Calculated properties

Formula  Case  Functional  Remark  Core-level C 1s binding-energy shift (relative to C bonded to 2 H and 2 C in gaseous butanal, 1.52 and 1.52 Å from its heavy neighbours) [eV]
amorphous SiO2 with 4.1 OH per nm²  C atom (in C4H8O; bonded to 2 H and 2 C; C-C 1.52 Å) of reacted butanal (inserted into a surface Si-O bond), coverage 0.69 per nm²  PBEsol ΔSCF on r2SCAN+rVV10 geometries  not checked against measurements; one small patch, and a learned potential made the glass; the surface is metastable, as it has a lower form; other products may be lower  -0.74